Q: What does PBE+D3(BJ) give for ordered Ga0.5Al0.5P (Pmc21)?
A: The electron effective mass is 0.31 electron masses.

Q: What does r²SCAN+rVV10 give for GeSSe (P3m1)?
A: The electron effective mass is 0.35 electron masses.

Task: estimate the DFT-PBE result for Rb2PtC2 (P-3m1).
Answer: electron effective mass 0.29 electron masses

Q: What does LAK give for BaSrZrTiO6 (Pmm2) (-0.8% uniaxial strain along [001])?
A: The electron effective mass is 0.74 electron masses.

Q: What does GFN1-xTB (tight binding) give for ordered MoSe0.75S1.25 (Cm) (remark: doubtful: it relaxed to a cell whose proportions differ from the given one's by over 8%)?
A: The electron effective mass is 0.88 electron masses.

Task: estimate the DFT-PBE result for cubic perovskite MgZrO3.
Answer: electron effective mass 0.24 electron masses

Task: estimate the DFT-PBE result for YInN2 (P-3m1).
Answer: electron effective mass 0.31 electron masses

Q: What does DFT-r2SCAN give for SrAl2TiO6 (R32)?
A: The electron effective mass is 1.51 electron masses.

Q: What does BLYP+D3(BJ) give for ordered SnS1.5Se0.5 (Cm) ((100)-plane biaxial strain: -1.2%) (remark: doubtful)?
A: The electron effective mass is 0.32 electron masses.

Task: estimate the DFT-PBEsol result for a free-standing 2D crystal of YBiTa2O4S4 (remark: doubtful).
Answer: electron effective mass 1.02 electron masses

Q: What does rev-vdW-DF2 give for ordered WS0.75SeTe0.25 (Cm) (-1.6% [010] uniaxial strain) (remark: doubtful)?
A: The electron effective mass is 0.49 electron masses.

Task: estimate the DFT-PBEsol result for ordered Sc0.8In0.2N (Immm) (+1.5% (100) biaxial strain, out-of-plane dimension fixed) (remark: doubtful: the differences between the cells may be largely numerical noise or rounding).
Answer: electron effective mass 0.30 electron masses